Computed values

diyttrium carbide (R$\bar{3}$m, No. 166) was studied in DFT-LDA, where its shear modulus equals 27 GPa and its tensile modulus equals 70 GPa.